Compound & Symmetry & Functional & Remark & E_form [eV/atom] \\
\hline
Mg3ZnSe4 & Cmmm & r2SCAN & - & -1.2 \\
rhombohedral Al2Cu5Pt & R-3m & PBEsol & doubtful: it includes the strain energy of another functional's geometry & -0.3 \\
hexagonal Ag3AsCa3P2 & P-6 & PBEsol & - & -0.8 \\
monoclinic NiS4V2 & C2/m & PET-OMat-S (machine-learned potential) & - & -0.8 \\
trigonal BiO3Sc & P3m1 & r2SCAN & - & -2.4 \\
orthorhombic Cd2PbS4Sn & Cmmm & r2SCAN+SOC & doubtful: it includes the strain energy of another functional's geometry & -0.6 \\
rhombohedral AlO6Pr2Ti & R-3 & SevenNet-0 (machine-learned potential) & - & -3.2 \\
SrFe2As2 & I4/mmm & MACE-MPA-0 (machine-learned potential) & - & -0.5 \\
monoclinic Au3In2Sb & C2/m & PET-OMAD-S (machine-learned potential) & - & 0.0 \\
monoclinic HgMgO2 & Cm & PBE & - & -1.4 \\
BaSrPtO4 & I4mm & MACE-MPA-0 (machine-learned potential) & - & -1.9 \\
orthorhombic BMnTi & Fmmm & PBE & doubtful: it includes the strain energy of another functional's geometry & -0.4 \\
NbMo2ReS8 & P3m1 & rev-vdW-DF2 & - & -0.9 \\
hexagonal N2RuTa & P-6m2 & LDA & doubtful: it includes the strain energy of another functional's geometry & -0.4 \\
monoclinic As3Ga2In2Sb & Pm & PBE+D3(BJ) & doubtful: it includes the strain energy of another functional's geometry & -0.1 \\
monoclinic AsAuO7P2 & C2 & PBEsol & - & -1.5 \\